* SrOs2O6 in P-31m: DFT (PBEsol) ΔE_f -1.5 eV atom⁻¹